DFT results

compound  case  theory  remark  result
amorphous Si3N4 film surface with NH2 and NH site densities of 4.3 and 4.3 nm⁻², respectively  reaction [C4H8O]* + Mo(PhEt)2 → [C4H8O]Mo(PhEt)* + PhEt (Mo(PhEt)2 = bis(ethylbenzene)molybdenum) at a full inhibitor layer of butanal (bound by butanal → C4H8O*; 0.9 per nm²), in-plane cell area 1.16 nm², pressure of the gas 10 Pa  transition-state theory on ωB97M-V//r²SCAN+rVV10  not checked against measurements; crowded by its periodic images; from a constrained structure, not a true saddle; its edge-sharing tetrahedra may be unusually reactive; one patch of a glass that a learned potential made; the slab has a lower form; with estimated vibrations  log10 k_fwd (k_fwd in s⁻¹, adsorbed reactant) at 250 °C -12.2
OH-terminated amorphous HfO2 (6.7 OH nm⁻²)  reaction O-H* + HfCp2Me2 → O-Hf(C5H5)Me2* + CpH (HfCp2Me2 = bis(cyclopentadienyl)dimethylhafnium) at a full inhibitor layer of bis(dimethylamino)dimethylsilane (bound by SiMe2(NMe2)2 + H* → SiC4H12N* + C2H7N; 1.7 per nm²), less one molecule per cell,, in-plane cell area 1.19 nm², pressure of the gas 10 Pa  transition-state theory on rev-vdW-DF2//r²SCAN+rVV10  not checked against measurements; from a constrained structure, not a true saddle; one patch of a glass that a learned potential made; with estimated vibrations  log10 k_fwd (k_fwd in s⁻¹, adsorbed reactant) at 250 °C -6.6
model SiOCH: methylated a-SiO2, 2.8 Si-CH3 nm⁻², 1.4 OH nm⁻²  reaction toluidine → C7H8N* + H* (by N-H scission, opening one of the surface's Si-O bonds; toluidine = p-toluidine), in-plane cell area 1.45 nm², pressure of the gas 10 Pa  transition-state theory on ωB97M-V//r²SCAN+rVV10  r2SCAN+rVV10 missed its lab check on sticking probabilities; one patch of a glass that a learned potential made; the slab may have a lower form; with estimated vibrations  log10 k_fwd (k_fwd in s⁻¹, adsorbed reactant) at 250 °C -5.5
bare W(110)  reaction Hf(NMe2)4 → Hf(NMe2)3* + NMe2* (Hf(NMe2)4 = tetrakis(dimethylamido)hafnium) at a full inhibitor layer of diethyl sulfide (bound by Et2S → C2H5S* + C2H5*; 2.7 per nm²), 1.48 nm² cell, gas at 10 Pa  transition-state theory on optB88-vdW//r²SCAN+rVV10  not checked against measurements; the inhibitors move aside, over an unknown barrier; with estimated vibrations  log10 k_fwd (k_fwd in s⁻¹, adsorbed reactant) at 250 °C -15.8
OH-terminated amorphous Al2O3 (7.2 OH nm⁻²)  reaction O-H* + MoOF4 → O-MoOF3* + HF at a full inhibitor layer of aniline (bound by aniline + OH* → C6H6N* + H2O; 4.5 per nm²), in-plane cell area 1.11 nm², pressure of the gas 10 Pa  transition-state theory on rev-vdW-DF2//r²SCAN+rVV10  not checked against measurements; from a constrained structure, not a true saddle; one patch of a glass that a learned potential made; the slab has a lower form; the true top may be higher; with estimated vibrations  log10 k_fwd (k_fwd in s⁻¹, adsorbed reactant) at 400 °C -4.2
Ru(0001) (clean surface)  reaction [C2F3O2]* + HfCl4 → Cl* + [C2F3O2]HfCl3* at a full inhibitor layer of CF3COOH (bound by CF3COOH → C2O2F3* + ½ H2; 6.3 per nm²), less one molecule per cell,, in-plane cell area 1.57 nm², pressure of the gas 10 Pa  transition-state theory on optB88-vdW//r²SCAN+rVV10  not checked against measurements; from a constrained structure, not a true saddle; the top may be a constrained point on the way into the layer; with estimated vibrations  log10 k_fwd (k_fwd in s⁻¹, adsorbed reactant) at 250 °C 1.3